First-principles data

r²SCAN gives Cs4GeSi2Te6 (space group P1) a net magnetic moment of 0.00 μB per atom.
GGA-PBE predicts that Tc2FeGe (space group Fm-3m) has a volume of 13.6 Å³ per atom.
r²SCAN+rVV10 predicts that CsSrF3 (space group I4/mcm) has a highest vibration at Γ, without the longitudinal shift of 435 cm⁻¹, a frequency of the strongest Raman line of 63 cm⁻¹, a scattering efficiency of the strongest Raman line above 50 cm⁻¹ of 3.7 10⁻⁹ per cm and steradian, a scattering efficiency of all the Raman lines above 50 cm⁻¹, longitudinal ones aside of 11.7 10⁻⁹ per cm and steradian and a share of the strongest Raman line in the area of all above 50 cm⁻¹, longitudinal ones aside of 32 %.
r²SCAN, from the optical spectrum gives Li15Cu8Si8 (space group R3m) a plasma energy of the free electrons of 5.52 eV.